{"formula": "Na3RuH7", "sg": "P42/mnm", "xc": "r2SCAN", "mean Bader basin volume (Na) [Å³]": 9.6, "mean Bader basin volume (Ru) [Å³]": 17.2, "mean Bader basin volume (H) [Å³]": 10.2}
{"formula": "Ti₅Al₂", "sg": "C2/m, no. 12", "xc": "r2SCAN", "mean Bader basin volume (Ti) [Å³]": 14.9, "mean Bader basin volume (Al) [Å³]": 21.3}
{"formula": "Fe₂NiCu", "sg": "Pmmm, no. 47", "xc": "r2SCAN", "mean Bader basin volume (Fe) [Å³]": 11.0, "mean Bader basin volume (Ni) [Å³]": 11.9, "mean Bader basin volume (Cu) [Å³]": 11.8}
{"formula": "Rb₃InBi₂", "sg": "Ibam, no. 72", "xc": "r2SCAN+rVV10", "mean Bader basin volume (Rb) [Å³]": 34.8, "mean Bader basin volume (In) [Å³]": 27.9, "mean Bader basin volume (Bi) [Å³]": 64.8}